First-principles data

| compound | space group | system | theory | remark | result |
|---|---|---|---|---|---|
| Hf2ZrC3 | Immm | - | PBE | doubtful: it includes the strain energy of another functional's geometry | enthalpy of formation -1.0 eV per atom |
| elemental iron | - | slab cut parallel to the (0001) plane, ~10 Å thick, outermost Fe replaced by Ni | PBEsol | doubtful | nearest-neighbor distance averaged over all atoms 2.423 Å; distance between the outermost atomic planes 7.910 Å; distance from a substituent to the closest unsubstituted atom of the slab 2.430 Å |